Simulation summary

zirconia in Fm-3m, on the lattice of CeO2 by PBE (remark: without LO-TO splitting) -> highest zone-center phonon 402 cm-1 [measured: unstrained ZrO2 (monoclinic, P21/c): highest zone-centre phonon = 757 cm⁻¹ (highest Raman-active mode, Raman spectroscopy)]
AuInSn in Amm2 by PET-OMAD-S (machine-learned potential) (remark: without LO-TO splitting) -> highest zone-center phonon 143 cm-1
PbSeTeZn in R3m by PBEsol (remark: without LO-TO splitting) -> highest zone-center phonon 148 cm-1
AgCs2F6Y in Fm-3m by LDA (remark: without LO-TO splitting) -> highest zone-center phonon 524 cm-1